compound, space group, case, method, remark, result, expt.
NbIrZn intermetallic, No. 63, -, r2SCAN, -, ρλ along the worst axis 16.4 ×10⁻¹⁶ Ω m², -
LiAlB₁₄ (lithium aluminum boride), No. 74, -, HSE06, -, calculated E_gap 1.91 eV, "band gap 1.82 eV (orthorhombic, single crystal, 300 K, indirect, optical absorption)"
Ni₃Pt₂B₂ (nickel platinum boride), No. 12, -, r2SCAN, "metallic, and in good metals electrons carry most of the heat", bulk-to-shear modulus ratio 3.49; compressional wave velocity 5.10 km s⁻¹; shear-wave speed cs 2.32 km s⁻¹; average acoustic velocity 2.62 km s⁻¹; characteristic Debye temperature Θ 357 K; minimum lattice thermal conductivity 1.1 W/(m·K), -
Cs₃CaV₂O₈ (cesium calcium vanadium oxide), No. 12, -, r2SCAN, -, NN V–O separation 1.69 Å; NN Ca–O separation 2.36 Å; NN Cs–O separation 2.94 Å, -
Ba2IrZn2, C2/m, -, r2SCAN, -, elastic modulus c11 50.6 GPa; elastic modulus c12 23.5 GPa; elastic modulus c13 15.2 GPa; elastic modulus c22 54.9 GPa; elastic modulus c23 21.6 GPa; elastic modulus c33 36.1 GPa, -
Sr₂MgGeN, No. 123, -, r2SCAN, -, density of electronic states at εF 0.31 per eV per atom, -
Ti6IrGa3, P21/m, 193Ir Mössbauer spectrum, r2SCAN, -, Ir Mössbauer isomer shift with respect to iridium metal 1.76 mm/s, -
Ti, No. 72, -, r2SCAN, -, 450 nm reflectance 58 %; 550 nm reflectance 60 %; 633 nm reflectance 60 %; 650 nm reflectance 61 %, -
Y₂MnZnC (yttrium manganese zinc carbide), No. 123, -, r2SCAN, -, interband ε2 averaged over 800–2500 nm 18, -
CsTi(C₂O₄)₂·5H₂O, No. 11, -, r2SCAN+U+rVV10, -, energy above the convex hull 39 meV/atom; density ρ 2.64 g cm⁻³, -
Sr₆NiIr intermetallic, No. 12, -, r2SCAN+rVV10, -, ⟨q_Bader⟩(Sr) 0.87 e; ⟨q_Bader⟩(Ni) -2.31 e; ⟨q_Bader⟩(Ir) -2.90 e, -
FeAl₂SnO₆ (iron aluminum tin oxide), No. 1, -, r2SCAN+U, -, mean local plus induced spin moment per Fe atom 4 Bohr magnetons, -